monoclinic Ga5ZnAg6 (C2/m, #12) by DFT-r2SCAN → calculated density 8.72 g cm⁻³
monoclinic Si2TeSe3 (Cm, #8) by r2SCAN+rVV10 → calculated density 3.88 g cm⁻³